ordered Hf0.8Ti0.2N(100) surface [#87], outermost layer a half layer of TiN, subsurface HfN by r2SCAN -> outward shift δz of outer Ti atoms with respect to mid-slab -0.28 Å, outward shift δz of outer N atoms with respect to mid-slab -0.10 Å
Mo2Cr3C2 [C2/m], (010) surface, ending in Mo2Cr3C2 over Mo2Cr3C2 by r2SCAN -> outward shift δz of outer Mo atoms with respect to mid-slab -0.20 Å, outward shift δz of outer C atoms with respect to mid-slab -0.09 Å
beta-molybdenum diboride(10-14) surface [#166], outermost layer MoB2, subsurface MoB2 by r2SCAN -> outward shift δz of outer Mo atoms with respect to mid-slab -0.16 Å
Sr6Se5S [C2/m], (10-1) surface, ending in Sr6Se5S over Sr6Se5S by r2SCAN+rVV10 -> outward shift δz of outer Sr atoms with respect to mid-slab -0.06 Å, outward shift δz of outer Se atoms with respect to mid-slab 0.04 Å, outward shift δz of outer S atoms with respect to mid-slab -0.07 Å
eta-MgZn2(10-11) surface [#194], outermost layer a half layer of Zn, subsurface 2 Zn by r2SCAN -> outward shift δz of outer Zn atoms with respect to mid-slab -0.17 Å
ZrIr(001) surface [#63], outermost layer ZrIr, subsurface ZrIr by r2SCAN -> outward shift δz of outer Ir atoms with respect to mid-slab -0.14 Å
MoO3-II [P21/m], (001) surface, ending in O over Mo by r2SCAN+rVV10 -> outward shift δz of outer O atoms with respect to mid-slab 0.01 Å
Fe3Si4 [C2/m], (20-1) surface, ending in Si over Si and Fe by r2SCAN -> outward shift δz of outer Si atoms with respect to mid-slab -0.47 Å